DFT results

## Pt2SnTe6, sheet
DFT-PBE results
mean nearest-neighbour distance: 2.730 Å
out-of-plane distance between the outermost atoms: 3.310 Å
cell parameter a: 4.054 Å
length of lattice vector b: 20.97 Å
average Te-site bond length (3 nearest neighbors): 2.787 Å

## VMnNaO5 in Pmn2_1, No. 31
PBE+U results
highest spin moment of any atom: 2.910 μB

## pyrite-type SnO2 in Pa-3, No. 205, +1% biaxial strain in the (111) plane
DFT-PBE results
cell parameter a: 5.197 Å
crystallographic density Dx: 7.135 g cm⁻³
mean nearest-neighbour distance: 2.113 Å
distance from oxygen to the closest atom in its first coordination shell: 2.107 Å
d_max from O to its first coordination shell: 2.134 Å
(111) out-of-plane strain: -0.750 %
measured: unstrained SnO2 (cassiterite, P42/mnm): density 6.9 g/cm³ (average for mineral)

## CdI2-type MgI2 in P-3m1, No. 164, -0.8% biaxial strain in the (0001) plane
r2SCAN+D3(BJ) results
remark: without LO-TO splitting
highest phonon wavenumber at q = 0 (without LO–TO splitting): 270 cm^-1

## C2Si3 in Cm, No. 8, -3.6% uniaxial strain along [100], other dimensions held
MACE-MPA-0 (machine-learned potential) results
strain energy per atom: 14.10 meV/atom
uniaxial stress (+ tensile, − compressive): -11.04 GPa

## Zn2SSe in P-4m2, No. 115, +2.4% biaxial strain in the (110) plane
DFT-PBE results
(110) out-of-plane strain: -2.805 %

## Al8BGe5 in R-3m
DFT-PBE results
near-Fermi-level density of states (DOS, window half-width ≈ 0.4 eV): 0.274 states/eV per atom

## Sb10Te3 in R-3m, No. 166, +3% biaxial strain in the (0001) plane, other dimensions held
LAK results
calculated band-gap energy: 0.0 eV

## Sn2GeSiO8 in Pmmm, No. 47
vdW-DF-C09 results
remark: doubtful: it includes the strain energy of another functional's geometry
ΔEf: -1.8 eV per atom

## Mo4Se7S, sheet
PW91 results
remark: doubtful
IP: 5.3 eV

## GaSe, sheet, -1.5% uniaxial strain in its plane, at right angles to a shortest lattice vector
DFT-PBE results
softest optical mode frequency at q = 0 (negative if unstable): 53.93 cm^-1

## SnGe in R3m, No. 160, -0.8% biaxial strain in the (0001) plane
PBE+D3 results
near-Fermi-level density of states (DOS, window half-width ≈ 0.2 eV): 0.111 states/eV per atom
strain energy per atom: 1.059 meV/atom
average in-plane stress (σxx + σyy)/2 (tensile > 0): -0.708 GPa

## HgCdSSe in P3m1, No. 156, +0.75% uniaxial strain along [11-20]
DFT (LDA) results
atomic volume: 26 Å³ per atom

## Ga2Cu2SSe3, sheet
DFT-PBE results
ΔEf: -0.3 eV per atom

## ZrSnSe4, sheet, +2.4% uniaxial strain in its plane, at right angles to a shortest lattice vector
RPBE results
near-Fermi-level density of states (DOS, window half-width ≈ 0.2 eV): 0.226 states/eV per atom
strain energy per atom: 3.161 meV/atom
2D uniaxial stress σ (positive in tension): 1.050 N/m

## TiO2 in Pnma, No. 62
HSEsol results
calculated smallest direct gap: 4.843 eV
measured: TiO2 (anatase, I41/amd): smallest direct gap 3.5 eV